{"compound": "interstitial H near the interface of pseudomorphic Al0.25Ga0.75N on GaN(0001)", "system": "5.0 Å into the Al0.25Ga0.75N from interface 1, the Ga face, (0001), of GaN against Al0.25Ga0.75N, bonded to 1 N at charge +1, bonded to 1 Al + 2 Ga at charge -1", "method": "TASK", "remark": "one site in one model; shallow levels aren't counted", "preferred charge state in the p-type limit (Fermi level at the GaN VBM) [e]": 1, "stable charge q at the GaN conduction-band edge Fermi level position [e]": -1}
{"compound": "Ga dangling bond (backed by three N) with added O near the interface of SiO2 on the polar faces of GaN", "system": "0.6 Å into the GaN from interface 1, the Ga face, (0001), of GaN against SiO2", "method": "TASK", "remark": "one site in one model; shallow levels aren't counted; a lower structure may be missing; the passivant also bonds to other atoms; a nearby site is lower; a lower state of another sort isn't counted", "preferred charge state in the p-type limit (Fermi level at the GaN VBM) [e]": 1, "stable charge q at the GaN conduction-band edge Fermi level position [e]": -1}
{"compound": "H interstitial near where Al2O3 meets the (0001) face of GaN", "system": "0.8 Å into the GaN from interface 2, the N face, (000-1), of GaN against Al2O3, bonded to 1 N at charge +1, bonded to 3 Al at charge -1", "method": "HISS", "remark": "one site in one model; shallow levels aren't counted; its depth differs with its charge", "preferred charge state in the p-type limit (Fermi level at the GaN VBM) [e]": 1, "stable charge q at the GaN conduction-band edge Fermi level position [e]": -1}